Computed values

crystal, space group, system, theory, remark, result
BaF2(111), -, "reaction Ba* + 2 F* + SiH4(g) → Ba vacancy + BaHF(g) + SiH3F(g) at a top Ba atom (originally bonded to 7 F), 1.48 nm² cell", RPBE//r²SCAN+rVV10, r2SCAN+rVV10 missed its lab check on which materials etch, ΔE_overall per atom removed 5.60 eV
gas-phase silyl-transfer reaction Ta((CH₃)₃CN)(N(CH₃)₂)3 + SiH₂Cl₂ ⟶ Ta((CH₃)₃CN)(N(CH₃)₂)2(SiHCl₂) + HN(CH₃)₂, -, -, ωB97M-V//ωB97X-D3(BJ), not checked against measurements, enthalpy barrier at 298 K with respect to the free reactants on the singlet potential energy surface 88.2 kJ/mol
Pt(CH2)(CH3)(cod) adsorbed on Pt(111), -, "cod: 1,5-cyclooctadiene", rev-vdW-DF2, "an adsorbate's ring lies on the surface, and has nearly left its metal", "shortest adsorbate-surface Pt-Pt bond length 2.54 Å; shortest C-Pt distance (adsorbate C, surface Pt) 2.01 Å; maximum Pt-C bond length within the adsorbate 2.12 Å; longest C–C bond in the adsorbed species 1.54 Å"
single S adatom on monolayer WS₂, -, -, r²SCAN+rVV10, this method missed its lab check on barriers; assumes that the spin changes freely along the path, hopping barrier along the easiest diffusion direction 1.526 eV
ScHCl₂ + AlH₃ → ScH₂Cl + AlH₂Cl (gas-phase ligand exchange), -, -, collision-limit rate theory on ωB97M-V//ωB97X-D3(BJ), "not checked against measurements; no saddle was found, and the real rate may be far lower; the pair may be trapped as a complex", upper-bound log₁₀[k_∞(100 °C)/(cm³ molec⁻¹ s⁻¹)] -17.2; upper-bound log₁₀[k_∞(200 °C)/(cm³ molec⁻¹ s⁻¹)] -15.3; upper-bound log₁₀[k_∞(300 °C)/(cm³ molec⁻¹ s⁻¹)] -14.1; upper-bound log₁₀[k_∞(400 °C)/(cm³ molec⁻¹ s⁻¹)] -13.2
CH2CH2I adsorbed on Ir(111) precovered with 2.5 Me-amd per nm², -, "1.61 nm² cell, Me-amd: N,N'-dimethylacetamidinate", optB88-vdW//rev-vdW-DF2, the same calculation in rev-vdW-DF2 missed its lab check on clean surfaces, "ΔE_f (vs. CH₄(g), HI(g), H₂(g)) 0.66 eV"
tetragonal rutile tin dioxide, -, "In on the Sn site, spin-polarized, total moment 2 μB at charge state +1 and 1 μB at charge state 0", HSE06 + one-dimensional multiphonon theory, "from an extrapolated curve; other routes probably dominate; such values missed their lab check badly, and real capture can be far faster", "direct multiphonon-emission cross section for conduction-band electron capture at room temperature, q = +1 1.1e-22 cm²; direct multiphonon-emission cross section for conduction-band electron capture at 150 K, q = +1 1.1e-23 cm²; direct multiphonon-emission cross section for conduction-band electron capture at 450 K, q = +1 6.1e-22 cm²; direct multiphonon rate coefficient for electron capture at room temperature into the defect with initial charge q = +1 2.7e-15 cm³/s; apparent activation energy for thermally activated electron capture, from σ_n(T) near 300 K, capture at charge +1 0.11 eV"
4H-SiC with SiO₂ films on its polar faces, -, C atom (bonded to 1 H at 1.09 Å and 3 Si at 1.85 to 1.86 Å; bonded to the added H; 3.9 Å into the 4H-SiC from the interface at the Si face (0001) of 4H-SiC) at a Si vacancy with added 2 H (charge -2; 3.4 Å into the 4H-SiC from the interface at the Si face (0001) of 4H-SiC) in a stack, PBEsol ΔSCF on HSE06 geometries, atoms' shifts narrowly missed their lab check; one small model of the interface, "C 1s BE shift (reference: mean peak position inside defect-free 4H-SiC) -0.99 eV; C 1s initial-state shift with respect to the average binding energy in the interior of the 4H-SiC without the defect -1.28 eV; C 1s CLS, final-state part (ref. mean line inside defect-free 4H-SiC) 0.29 eV"
clean (-111)-oriented monoclinic ZrO₂ surface, -, "C atom (bonded to 2 H, C and Zn, and to Zr of the surface) of intact adsorbed ZnEt2, areal coverage of 0.75 per square nanometer", r²SCAN on r²SCAN+rVV10 geometries, -, "ground-state Bader charge of C -0.37 e; final-state Bader charge of C, including the core-hole charge -1.18 e; gain in QTAIM electron population of the adsorbate due to the core hole (exaggerates the charge transfer) 0.19"
Ni₂Al₃, #164, "freestanding [0001]-oriented nanowire, 0.42 nm in diameter,, 5-atom Al₃Ni₂ repeat unit", r2SCAN, "magnetic here, unlike the bulk, perhaps spuriously; another spin state competes", density of states at the Fermi level 0.584 states/(eV atom)
2H polytype of MoTe₂ (P63/mmc) with tantalum replacing 12.5% of the molybdenum (1.6×10²¹ dopant atoms per cm³), -, "bulk layered material, ordered neutral dopants, lattice constants fixed at pristine r2SCAN+rVV10 values, SOC neglected", HSE06 on r²SCAN+rVV10 geometries, not checked against measurements; the band is ill-defined at some k-points, contribution of tantalum orbitals to the band on the Fermi surface (FS) 11 %
c-indium(III) oxide, -, "N–Ga defect pair (N_{O}–Ga_{In}), charge +3, spin 1, on the In site with 6 O at a mean 2.19 Å, about C1 symmetry, nucleus: In with 6 O at 2.09 to 2.48 Å, 3.36 Å from the atom with the most spin", HSE06, the ground state is unsure; the isotropic part lacks core polarization, smallest-magnitude principal component of the indium-115 hyperfine interaction -0.53 MHz; intermediate-magnitude principal value of the ¹¹⁵In hyperfine tensor -1.18 MHz; ¹¹⁵In HFC tensor principal value of greatest magnitude 7.44 MHz
"m-HfO₂ (001) slab in vacuum (P21/c, 6 cation layers)", -, "2×1 cell, bare, 1 Y_Hf + 1 H_i per 53 Å² cell, dopants in the outermost cation layer", r²SCAN+rVV10, not checked against measurements; the k-mesh can miss a band edge, IP (surface near the dopants) 6.75 eV; ionization energy (IE) on the side opposite the dopants 7.40 eV; surface electron affinity on the side of the slab closer to the dopants 2.57 eV; electron affinity (EA) at the face farther from the dopants 3.21 eV; calculated electronic band gap (counting any surface states) 4.19 eV
amorphous In-Ga-Zn oxide (In:Ga:Zn = 1:1:4), -, "Ga atom (bonded to 4 O; 3.69 Å from the defect) at interstitial H (charge +1; as a hydroxyl; nearest metals Zn at 2.4 Å, In at 2.5 Å, Zn at 2.5 Å, In at 2.6 Å and Zn at 2.7 Å)", HSE06 on r²SCAN geometries, such values missed their lab check; a learned potential made the glass; includes a lasting rearrangement of the glass, C_Q (e²qQ/h) of ⁷¹Ga -28.7 MHz
a-GaZnO (Ga:Zn = 5:1), -, "O atom (of a hydroxyl; neighbours Ga at 1.91 Å (which has 4 O), Zn at 1.98 Å (4 O), Zn at 2.24 Å (5 O); H at 1.005 Å; 1.01 Å from the defect) at an O vacancy holding two H (charge +2; as one H on metal and a hydroxyl; the missing O was bonded to 3 Ga; nearest metals Ga at 1.8 Å, Ga at 1.8 Å, Ga at 2.5 Å, Ga at 3.3 Å and Ga at 3.4 Å)", r²SCAN ΔSCF, "a learned potential made the glass; without the cell's charged background, about 0.2 eV higher per unit of positive charge", oxygen 1s core-level binding energy minus its mean value in the film without defects 1.31 eV
"SrZrO₃ (perovskite, 8 f.u. cell, 1 Na in place of Sr, 1 F in place of O)", -, "lowest in energy of the configurations tested, no applied stress, space group Pm, referred to pseudocubic axes a ≤ b ≤ c", r²SCAN+rVV10, "this method missed its lab check; the cell is polar, so this may be a frozen ferroelectric's response; its force constants are noisier than usual", soft-mode frequency along the a axis 71 cm⁻¹; b-axis soft-mode frequency 215 cm⁻¹; wavenumber of the soft transverse optical phonon polarised along c 215 cm⁻¹; soft-mode share of the a-axis lattice permittivity 0.10; ratio of the soft-mode dielectric strength to the ionic permittivity along b 0.15; fraction of the c-axis ionic permittivity due to the soft mode 0.33
the reaction CH2C* → CH2* + C* on Al-terminated D023-ZrAl3(110), -, -, harmonic transition-state theory on optB88-vdW//rev-vdW-DF2, the same calculation in rev-vdW-DF2 missed its lab check on barriers, "log10 of the forward rate constant in s⁻¹ at 200 °C -3.3; log10 of the forward rate constant in s⁻¹ at 300 °C -0.4; log10 of the forward rate constant in s⁻¹ at 400 °C 1.6; 300 °C reverse rate constant per site at unit coverages, log10(k/s⁻¹) -0.8"
α-aluminum oxide, -, "Hf–Hf defect pair (Hf_{Al}–Hf_{Al}), charge -1, spin 1/2, about Ci symmetry, nucleus: O with 2 Al at 1.74 to 1.83 Å and 2 Hf at 2.09 to 2.11 Å, 2.09 Å from the atom with the most spin, mean of 2 alike", r²SCAN on HSE06 geometries, in a test radical the isotropic part was over 25% off the all-electron value, isotropic part of the ¹⁷O hyperfine tensor -4.46 MHz; ¹⁷O anisotropic HFCC A_aniso (A∥ = A_iso + 2A_aniso) -3.92 MHz
O diffusion along the symmetric tilt grain boundary of hcp Ti with boundary plane (10-12) and tilt axis [1-210], -, -, PBEsol, the same calculation in r2SCAN missed its lab check; not relaxed in its magnetic state, energy of the O interstitial relative to the lowest-energy O configuration there 0.00 eV
aluminum nitride (AlN), -, "Zr–Be defect pair (Zr_{Al}–Be_{Al}), charge +1, spin 1/2, about C1 symmetry, nucleus: N with 4 Al at 1.89 to 1.90 Å, 2.87 Å from the atom with the most spin", DD-PBE0 on HSE06 geometries, -, isotropic ¹⁴N hfcc 3.75 MHz; ¹⁴N anisotropic hyperfine constant b (A∥ = a + 2b) 2.64 MHz; C_Q(¹⁴N) 0.18 MHz; Voronoi spin population of the atom 0.045 electrons
clean Si0.25Ge0.75(001)-2×1, -, "band of the umbrella of CH3 bonded to Si (one mode per cell) at the reacting site after the step SiH3CH3(g) → SiH2CH3* + H* (at the two atoms of one dimer (bare Si and bare Si)), 2.5 nm² cell", rev-vdW-DF2, the product may have lower forms, harmonic vibrational frequency 1231 cm⁻¹
rhombohedral LaAlO3, R-3c, interstitial Au, r2SCAN, the spin is unsure; a lower state may be missing; the guest may have taken a host atom's site, number of unpaired spins in charge state -1 0.0
Ga-substituted polar orthorhombic ZrO₂ with Ga on 6.25% of cation sites and 1.56% of the O sites vacant to compensate it, -, "(001)-oriented film at -2% epitaxial strain, biaxial, one Zr₃₀Ga₂O₆₃ special quasirandom structure, uniform switching through the Pbcm phase, oxygen ions passing through the cation planes", r2SCAN, the same calculation in r2SCAN+rVV10 missed its lab check; real films switch at far lower fields, "forward-switching intrinsic E_c, from the steepest gradient of the energy–polarization path 14.1 MV/cm; intrinsic coercive field from the maximum slope of the switching path, backward 11.2 MV/cm"
gaseous Al(OH)(Me-amd)2, -, "name: bis(N,N'-dimethylacetamidinato)(hydroxo)aluminium", G0W0@ωB97X-D3(BJ)//ωB97X-D3(BJ), -, "IE of occupied level 1, numbered from the top with degenerate levels merged 7.8 eV"